Calculated properties

compound  system  functional  remark  result
*Mo(HBr)(NH) → *Mo(NH) + *HBr on β-Mo2N(001) (Mo/N-terminated)  -  harmonic transition-state theory on r2SCAN+rVV10//rev-vdW-DF2  the same calculation in rev-vdW-DF2 missed its lab check on barriers  log₁₀ of the forward rate constant k_f (s⁻¹) at 200 °C 9.3; log₁₀ of the forward rate constant k_f (s⁻¹) at 300 °C 9.8; log₁₀ of the forward rate constant k_f (s⁻¹) at 400 °C 10.2
the reaction MoOBr3* → MoBr3* + O* on Mo(111)  -  harmonic transition-state theory on r2SCAN+rVV10//rev-vdW-DF2  the same calculation in rev-vdW-DF2 missed its lab check on barriers; only an estimate, as no saddle converged; further bonds break past the saddle  log₁₀ of the forward rate constant k_f (s⁻¹) at 200 °C 12.2; log₁₀ of the forward rate constant k_f (s⁻¹) at 300 °C 12.3; log₁₀ of the forward rate constant k_f (s⁻¹) at 400 °C 12.3; log10 of the reverse rate constant in s⁻¹ at 300 °C, per site at unit coverages -3.5
elementary step CCCH2CHO* + * → CH2CHO* + C2* on W(110)  -  harmonic transition-state theory on r2SCAN+rVV10//rev-vdW-DF2  the same calculation in rev-vdW-DF2 missed its lab check on barriers  log₁₀ of the forward rate constant k_f (s⁻¹) at 200 °C 6.8; log₁₀ of the forward rate constant k_f (s⁻¹) at 300 °C 7.9; log₁₀ of the forward rate constant k_f (s⁻¹) at 400 °C 8.7; log10 of the reverse rate constant in s⁻¹ at 300 °C, per site at unit coverages 2.3
the reaction Ir(CH2CHCH2)2* + H* → Ir(CH2CHCH2)* + CH3CHCH2* on Si-terminated IrSi(011) (axes b < a < c)  -  harmonic transition-state theory on r2SCAN+rVV10//rev-vdW-DF2  the same calculation in rev-vdW-DF2 missed its lab check on barriers; the saddle is only one stage's, and another may be higher; DFT didn't follow the whole path  log10 of the site-normalized forward rate constant in s⁻¹ at unit coverages, 200 °C -0.1; log10 of the site-normalized forward rate constant in s⁻¹ at unit coverages, 300 °C 2.5; log10 of the site-normalized forward rate constant in s⁻¹ at unit coverages, 400 °C 4.3; log10 of the reverse rate constant in s⁻¹ at 300 °C, per site at unit coverages -0.8
CCC* → C2* + C* on Si-terminated NbSi2(10-12)  -  harmonic transition-state theory on r2SCAN+rVV10//rev-vdW-DF2  the same calculation in rev-vdW-DF2 missed its lab check on barriers; the surface itself rearranges; the saddle has no imaginary mode on a rigid slab; the barrier may be too low, as DFT didn't follow the whole path  log₁₀ of the forward rate constant k_f (s⁻¹) at 200 °C -9.8; log₁₀ of the forward rate constant k_f (s⁻¹) at 300 °C -5.8; log₁₀ of the forward rate constant k_f (s⁻¹) at 400 °C -3.0
SiICH3(ads) → CH3(ads) + SiI(ads) on Si-terminated t-WSi2(112)  -  harmonic transition-state theory on rev-vdW-DF2  this method missed its lab check on barriers; the surface itself rearranges; a much lower path may exist  log₁₀ of the forward rate constant k_f (s⁻¹) at 200 °C -0.2; log₁₀ of the forward rate constant k_f (s⁻¹) at 300 °C 2.0; log₁₀ of the forward rate constant k_f (s⁻¹) at 400 °C 3.6; log10 of the reverse rate constant in s⁻¹ at 300 °C, per site at unit coverages 0.4
O2 dissociation (O2* → 2 O*) on Ru(10-15) with 5.9 preadsorbed C2H5 per nm²  1.35 nm² cell  harmonic transition-state theory on rev-vdW-DF2  this method missed its lab check on clean surfaces' barriers; it may split as it lands; the layer has a lower arrangement that the search missed; the layer rearranges into a higher form than its reference, and a lower one may exist; the search may have missed a lower arrangement of the layer  log₁₀ of the forward rate constant k_f (s⁻¹) at 200 °C 12.3; log₁₀ of the forward rate constant k_f (s⁻¹) at 300 °C 12.5; log₁₀ of the forward rate constant k_f (s⁻¹) at 400 °C 12.6
the reaction Rh(acac)(CO)2* → Rh(CH3C(O)CHC(CH2)O)(CO)2* + H* on Rh(111) precovered with 1.3 acac per nm²  1.57 nm² cell, acac: acetylacetonate  harmonic transition-state theory on optB88-vdW//rev-vdW-DF2  the same calculation in rev-vdW-DF2 missed its lab check on clean surfaces' barriers; may be too fast, as any rise to the separated fragments isn't counted  log₁₀ of the forward rate constant k_f (s⁻¹) at 200 °C 7.9; log₁₀ of the forward rate constant k_f (s⁻¹) at 300 °C 8.8; log₁₀ of the forward rate constant k_f (s⁻¹) at 400 °C 9.4; common logarithm of the reaction probability per surface collision from the gas phase at 300 °C, layer blocking not included 0.0
reaction Ti(N(CH3)2)3* → Ti(N(CH3)2)2* + N(CH3)2* on Si-terminated C54-TiSi2(111)  -  harmonic transition-state theory on rev-vdW-DF2  this method missed its lab check on barriers; no saddle, as the path falls straight to the products  log₁₀ of the forward rate constant k_f (s⁻¹) at 200 °C 9.5; log₁₀ of the forward rate constant k_f (s⁻¹) at 300 °C 10.0; log₁₀ of the forward rate constant k_f (s⁻¹) at 400 °C 10.4; log10 of the reverse rate constant in s⁻¹ at 300 °C, per site at unit coverages 7.1
breakdown of SiHCH2CHCH2 already adsorbed on Co/Si-terminated CoSi(100) into CH2CHCH2* and SiH*  -  harmonic transition-state theory on r2SCAN+rVV10//rev-vdW-DF2  the same calculation in rev-vdW-DF2 missed its lab check on barriers; the slab's lower magnetic state isn't used  log₁₀ of the forward rate constant k_f (s⁻¹) at 200 °C 2.1; log₁₀ of the forward rate constant k_f (s⁻¹) at 300 °C 4.0; log₁₀ of the forward rate constant k_f (s⁻¹) at 400 °C 5.3; log10 of the reverse rate constant in s⁻¹ at 300 °C, per site at unit coverages 6.5
CH2NC(ads) → CH2(ads) + CN(ads) on δ-Ni2Si(100) with Ni termination, axes b < a < c  -  harmonic transition-state theory on rev-vdW-DF2  this method missed its lab check on barriers  log₁₀ of the forward rate constant k_f (s⁻¹) at 200 °C 5.4; log₁₀ of the forward rate constant k_f (s⁻¹) at 300 °C 6.7; log₁₀ of the forward rate constant k_f (s⁻¹) at 400 °C 7.6; log10 of the reverse rate constant in s⁻¹ at 300 °C, per site at unit coverages 3.5
AlHBr2* → AlHBr* + Br* on Al/Sc-terminated Al3Sc(111)  -  harmonic transition-state theory on optB88-vdW//rev-vdW-DF2  the same calculation in rev-vdW-DF2 missed its lab check on barriers; the saddle has no imaginary mode on a rigid slab; the saddle is mainly another motion than the bond's breaking  log₁₀ of the forward rate constant k_f (s⁻¹) at 200 °C 10.9; log₁₀ of the forward rate constant k_f (s⁻¹) at 300 °C 11.0; log₁₀ of the forward rate constant k_f (s⁻¹) at 400 °C 11.1; log10 of the reverse rate constant in s⁻¹ at 300 °C, per site at unit coverages 9.2; log10 of the probability of reaction per surface impingement from the gas at 300 °C 0.0
the reaction Ta(CH3)3Cl* + AlH3Cl* → TaH(CH3)3Cl* + AlH2Cl* on Al-terminated Al3Ta(110)  -  harmonic transition-state theory on r2SCAN+rVV10//rev-vdW-DF2  the same calculation in rev-vdW-DF2 missed its lab check on barriers  log10 of the site-normalized forward rate constant in s⁻¹ at unit coverages, 200 °C 6.7; log10 of the site-normalized forward rate constant in s⁻¹ at unit coverages, 300 °C 7.9; log10 of the site-normalized forward rate constant in s⁻¹ at unit coverages, 400 °C 8.8; log10 of the reverse rate constant in s⁻¹ at 300 °C, per site at unit coverages 7.1
the reaction AlH2(N(CH3)2)* → AlH(N(CH3)2)* + H* on Al-terminated Al3Ti(110)  -  harmonic transition-state theory on r2SCAN+rVV10//rev-vdW-DF2  the same calculation in rev-vdW-DF2 missed its lab check on barriers  log₁₀ of the forward rate constant k_f (s⁻¹) at 200 °C 9.3; log₁₀ of the forward rate constant k_f (s⁻¹) at 300 °C 10.0; log₁₀ of the forward rate constant k_f (s⁻¹) at 400 °C 10.6; log10 of the reverse rate constant in s⁻¹ at 300 °C, per site at unit coverages 10.1; log10 of the probability of reaction per surface impingement from the gas at 300 °C 0.0
decomposition of adsorbed CH3CCH2 to adsorbed CH2CCH2 and adsorbed H on the nitrogen-terminated (10-11) face of ε-TaN  -  harmonic transition-state theory on optB88-vdW//rev-vdW-DF2  the same calculation in rev-vdW-DF2 missed its lab check on barriers  log₁₀ of the forward rate constant k_f (s⁻¹) at 200 °C 10.2; log₁₀ of the forward rate constant k_f (s⁻¹) at 300 °C 10.7; log₁₀ of the forward rate constant k_f (s⁻¹) at 400 °C 11.1; log10 of the reverse rate constant in s⁻¹ at 300 °C, per site at unit coverages 2.8
CoHCl* + H* → CoCl* + H2* step on the (110) surface of CoAl with mixed Al/Co termination  -  harmonic transition-state theory on r2SCAN+rVV10//rev-vdW-DF2  the same calculation in rev-vdW-DF2 missed its lab check on barriers; the energy of spin polarization is rev-vdW-DF2's; the program warned about an electronic state; may be too high, as its change with spin is borrowed; only an estimate, as no saddle converged; the slab's lower magnetic state isn't used  log10 of the site-normalized forward rate constant in s⁻¹ at unit coverages, 200 °C 1.4; log10 of the site-normalized forward rate constant in s⁻¹ at unit coverages, 300 °C 3.4; log10 of the site-normalized forward rate constant in s⁻¹ at unit coverages, 400 °C 4.8; log10 of the reverse rate constant in s⁻¹ at 300 °C, per site at unit coverages 12.0
SiH3Cl(ads) → SiH3(ads) + Cl(ads) on Si-terminated Mo3Si(110)  -  harmonic transition-state theory on RPBE//rev-vdW-DF2  -  log₁₀ of the forward rate constant k_f (s⁻¹) at 200 °C 9.6; log₁₀ of the forward rate constant k_f (s⁻¹) at 300 °C 10.2; log₁₀ of the forward rate constant k_f (s⁻¹) at 400 °C 10.5; log10 of the reverse rate constant in s⁻¹ at 300 °C, per site at unit coverages 11.7; log10 of the probability of reaction per surface impingement from the gas at 300 °C -0.1
loss of one H atom from adsorbed CH2CHO to the Cu(111) surface, leaving CH2CO* and H*  -  harmonic transition-state theory on r2SCAN+rVV10//rev-vdW-DF2  the same calculation in rev-vdW-DF2 missed its lab check on barriers  log₁₀ of the forward rate constant k_f (s⁻¹) at 200 °C 2.5; log₁₀ of the forward rate constant k_f (s⁻¹) at 300 °C 4.5; log₁₀ of the forward rate constant k_f (s⁻¹) at 400 °C 6.0; log10 of the reverse rate constant in s⁻¹ at 300 °C, per site at unit coverages 9.3
SiFI2* → SiI2* + F* step on the Si-terminated PtSi(011) slab (axes b < a < c)  -  harmonic transition-state theory on r2SCAN+rVV10//rev-vdW-DF2  the same calculation in rev-vdW-DF2 missed its lab check on barriers  log₁₀ of the forward rate constant k_f (s⁻¹) at 200 °C 4.7; log₁₀ of the forward rate constant k_f (s⁻¹) at 300 °C 6.0; log₁₀ of the forward rate constant k_f (s⁻¹) at 400 °C 6.9; log10 of the reverse rate constant in s⁻¹ at 300 °C, per site at unit coverages 2.2
the reaction CO* → C* + O* on Co(0001)  -  harmonic transition-state theory on rev-vdW-DF2  this method missed its lab check on barriers  log₁₀ of the forward rate constant k_f (s⁻¹) at 200 °C -11.9; log₁₀ of the forward rate constant k_f (s⁻¹) at 300 °C -7.7; log₁₀ of the forward rate constant k_f (s⁻¹) at 400 °C -4.8; log10 of the reverse rate constant in s⁻¹ at 300 °C, per site at unit coverages -1.8; log10 of the probability of reaction per surface impingement from the gas at 300 °C -8.1
dissociation of adsorbed CH3CH2OH into adsorbed CH3CHOH and H on F-precovered Ir(111) (11.6 F atoms per nm²)  1.03 nm² cell  harmonic transition-state theory on rev-vdW-DF2  this method missed its lab check on clean surfaces' barriers  log₁₀ of the forward rate constant k_f (s⁻¹) at 200 °C 6.4; log₁₀ of the forward rate constant k_f (s⁻¹) at 300 °C 7.6; log₁₀ of the forward rate constant k_f (s⁻¹) at 400 °C 8.4; log10 of the reverse rate constant in s⁻¹ at 300 °C, per site at unit coverages 6.4
reaction RuF4* → RuF3* + F* on Al-terminated RuAl(100) precovered with 5.6 CH3 per nm²  1.07 nm² cell  harmonic transition-state theory on optB88-vdW//rev-vdW-DF2  the same calculation in rev-vdW-DF2 missed its lab check on clean surfaces' barriers; the layer rearranges into a higher form than its reference, and a lower one may exist  log₁₀ of the forward rate constant k_f (s⁻¹) at 200 °C 6.5; log₁₀ of the forward rate constant k_f (s⁻¹) at 300 °C 7.7; log₁₀ of the forward rate constant k_f (s⁻¹) at 400 °C 8.6; log10 of the reverse rate constant in s⁻¹ at 300 °C, per site at unit coverages -3.3
the reaction AlH3F* → AlH2F* + H* on Al/Ir-terminated IrAl(110)  -  harmonic transition-state theory on RPBE//rev-vdW-DF2  the barrier may be too low, as DFT didn't follow the whole path  log₁₀ of the forward rate constant k_f (s⁻¹) at 200 °C 11.7; log₁₀ of the forward rate constant k_f (s⁻¹) at 300 °C 12.0; log₁₀ of the forward rate constant k_f (s⁻¹) at 400 °C 12.2
CH3C(O)CHC(CH2)O* → CH3CCHC(CH2)O* + O* on Ni/Si-terminated NiSi(111)  -  harmonic transition-state theory on optB88-vdW//rev-vdW-DF2  the same calculation in rev-vdW-DF2 missed its lab check on barriers; the barrier may be far too high, as the path may not begin at the reactant's lowest pose  log₁₀ of the forward rate constant k_f (s⁻¹) at 200 °C 5.7; log₁₀ of the forward rate constant k_f (s⁻¹) at 300 °C 7.0; log₁₀ of the forward rate constant k_f (s⁻¹) at 400 °C 8.0; log10 of the reverse rate constant in s⁻¹ at 300 °C, per site at unit coverages 0.5
reaction SiBr3Cl* → SiBr2Cl* + Br* on Si-terminated ZrSi2(021) (axes c < a < b)  -  harmonic transition-state theory on optB88-vdW//rev-vdW-DF2  the same calculation in rev-vdW-DF2 missed its lab check on barriers  log₁₀ of the forward rate constant k_f (s⁻¹) at 200 °C 11.3; log₁₀ of the forward rate constant k_f (s⁻¹) at 300 °C 11.6; log₁₀ of the forward rate constant k_f (s⁻¹) at 400 °C 11.8; log10 of the reverse rate constant in s⁻¹ at 300 °C, per site at unit coverages -4.1; log10 of the probability of reaction per surface impingement from the gas at 300 °C -0.7
MoSi2(10-11) surface reaction SiHCl2* → SiCl2* + H* (hexagonal crystal structure, Si-terminated slab)  -  harmonic transition-state theory on optB88-vdW//rev-vdW-DF2  the same calculation in rev-vdW-DF2 missed its lab check on barriers; the saddle is mainly another motion than the bond's breaking  log₁₀ of the forward rate constant k_f (s⁻¹) at 200 °C 12.1; log₁₀ of the forward rate constant k_f (s⁻¹) at 300 °C 12.1; log₁₀ of the forward rate constant k_f (s⁻¹) at 400 °C 12.1; log10 of the reverse rate constant in s⁻¹ at 300 °C, per site at unit coverages 5.8
the reaction RuCp2* + H* → Ru(Cp)* + CpH* on Ru/Si-terminated CsCl-type RuSi(110)  -  harmonic transition-state theory on optB88-vdW//rev-vdW-DF2  the same calculation in rev-vdW-DF2 missed its lab check on barriers; the path may rise further; only an estimate, as no saddle converged  log10 of the site-normalized forward rate constant in s⁻¹ at unit coverages, 200 °C 11.4; log10 of the site-normalized forward rate constant in s⁻¹ at unit coverages, 300 °C 11.5; log10 of the site-normalized forward rate constant in s⁻¹ at unit coverages, 400 °C 11.6; log10 of the reverse rate constant in s⁻¹ at 300 °C, per site at unit coverages 3.8
Langmuir–Hinshelwood step acac(a) + H2O(a) → Hacac(a) + OH(a) over Ni(111)  Hacac: acetylacetone (enol), acac: acetylacetonate  harmonic transition-state theory on RPBE//rev-vdW-DF2  -  log10 of the site-normalized forward rate constant in s⁻¹ at unit coverages, 200 °C 9.1; log10 of the site-normalized forward rate constant in s⁻¹ at unit coverages, 300 °C 9.5; log10 of the site-normalized forward rate constant in s⁻¹ at unit coverages, 400 °C 9.8; log10 of the reverse rate constant in s⁻¹ at 300 °C, per site at unit coverages 11.8
cyclo[CH2CH2CH2CHCH]* → cyclo[CH2CH2CHCHCH]* + H* on Si-terminated RhSi(011) (MnP type, b < a < c)  -  harmonic transition-state theory on optB88-vdW//rev-vdW-DF2  the same calculation in rev-vdW-DF2 missed its lab check on barriers  log₁₀ of the forward rate constant k_f (s⁻¹) at 200 °C 6.7; log₁₀ of the forward rate constant k_f (s⁻¹) at 300 °C 7.9; log₁₀ of the forward rate constant k_f (s⁻¹) at 400 °C 8.8; log10 of the reverse rate constant in s⁻¹ at 300 °C, per site at unit coverages 7.8; log10 of the probability of reaction per surface impingement from the gas at 300 °C -0.7
reaction Rh(PF3)* → Rh* + PF3* on Al/Rh-terminated RhAl(110)  -  harmonic transition-state theory on rev-vdW-DF2  this method missed its lab check on barriers  log₁₀ of the forward rate constant k_f (s⁻¹) at 200 °C 1.5; log₁₀ of the forward rate constant k_f (s⁻¹) at 300 °C 3.4; log₁₀ of the forward rate constant k_f (s⁻¹) at 400 °C 4.7; log10 of the reverse rate constant in s⁻¹ at 300 °C, per site at unit coverages 3.9
the reaction Ti(NH2)I3* + H* → Ti(NH2)I2* + HI* on N/Ti-terminated TiN(100)  -  harmonic transition-state theory on optB88-vdW//rev-vdW-DF2  the same calculation in rev-vdW-DF2 missed its lab check on barriers; only an estimate, as no saddle converged  log10 of the site-normalized forward rate constant in s⁻¹ at unit coverages, 200 °C -7.2; log10 of the site-normalized forward rate constant in s⁻¹ at unit coverages, 300 °C -3.6; log10 of the site-normalized forward rate constant in s⁻¹ at unit coverages, 400 °C -1.1; log10 of the reverse rate constant in s⁻¹ at 300 °C, per site at unit coverages 12.5
reaction Al(CH3)2* → Al(CH3)* + CH3* on Al/Ni-terminated NiAl(110) precovered with 6.4 CH per nm²  0.94 nm² cell  harmonic transition-state theory on rev-vdW-DF2  this method missed its lab check on clean surfaces' barriers; the layer has a lower arrangement that the search missed  log₁₀ of the forward rate constant k_f (s⁻¹) at 200 °C 7.3; log₁₀ of the forward rate constant k_f (s⁻¹) at 300 °C 8.2; log₁₀ of the forward rate constant k_f (s⁻¹) at 400 °C 8.8